Compound; Symmetry; Method; Debye temperature (elastic) [K]
KRbAuBr3I; Pm; PBEsol; 116.0
AlAsO6Sr2; Fm-3m, cubic; HSE06; 712.7
Ti2SiN; R-3m; PBEsol; 488.6
CuNa2O2Rb; Pnnm, orthorhombic; PBEsol; 280.3
KGeP; R3m; PBEsol; 328.4
MgMoCu2; P4/mmm; PBEsol; 398.4
As3Mn2P5; P1, triclinic; SevenNet-l3i5 (machine-learned potential); 366.8
Cu2HfPt; P4/mmm, tetragonal; HSE06; 196.7
Ag2HfTe4Zn; I-4, tetragonal; PBEsol; 134.9
Cd3Mg2Te6Zn; P-4m2, tetragonal; PBEsol; 173.6
MgS2Sc; R-3m, rhombohedral; PBEsol; 540.0
In3Ga2P4As; Imm2; SevenNet-0 (machine-learned potential); 275.3
KLaSnF6; P3; HSE06; 269.5
PtZr2; Immm, orthorhombic; EAM (force field); 201.3
NaBeN; Cmce; PBEsol; 604.2
CdMgP4Si2; I-4, tetragonal; PBEsol; 409.5
C2N4NbTa5; Amm2, orthorhombic; PBEsol; 540.5
AlGaGe2Nb8; P422, tetragonal; PBEsol; 450.2
AgAlTe4Zn2; I-42m, tetragonal; HSE06; 212.0
AsRbSn; P3m1, trigonal; LDA; 197.0
CuLuNiZn; R3m, rhombohedral; PBEsol; 272.9
Al2Ga3InP6; Pmm2, orthorhombic; PET-OMAD-S (machine-learned potential); 394.9
HfO4Sn; Cmmm, orthorhombic; PBEsol; 497.8
P3SSc4; Cmmm, orthorhombic; PBEsol; 569.9